DFT results

Formula & System & Theory & Remark & Anisotropic hyperfine constant b of ⁹³Nb (A∥ = a + 2b) [MHz] \\
\hline
m-HfO2 & (Nb_Hf–N_i) defect complex, charge -1, spin 1/2, about C1 symmetry, nucleus: Nb with 7 O at 2.00 to 2.33 Å and 1 N at 2.10 Å, part of the defect and with the most spin & r2SCAN on HSE06 geometries & transition-metal guests' couplings missed their lab check; this charge is never the stable one; the orbital term is left out, and may be large; in a test radical the isotropic part was over 25% off the all-electron value & -81.4 \\